## TiSi2-type titanium digermanide
DFT (PBEsol) results
calculated band gap: 0.00 eV
measured: band gap 0 eV (metallic, no gap)

## C4H2O2SCl2 (space group C2/c)
hybrid DFT (HSE06) results
calculated band gap: 3.22 eV

## SrAg2S2 (space group P-3m1)
hybrid DFT (HSE06) results
calculated band gap: 1.85 eV

## Zn3Al2Te6 (space group R3, #146)
G0W0 with spin-orbit coupling results
calculated band gap: 2.69 eV

## Sr2Cu(HSeO3)2(SeO3)2 (space group P-1, #2)
r2SCAN+rVV10 results
calculated band gap: 1.93 eV

## NaSn4S8 (space group C2/m, #12)
r2SCAN+rVV10 results
calculated band gap: 0.00 eV

## KSi2O3N (space group P6322, #182)
hybrid DFT (HSE06) results
calculated band gap: 5.59 eV

## CuFeO3 (space group R-3, #148)
HSEsol results
calculated band gap: 1.78 eV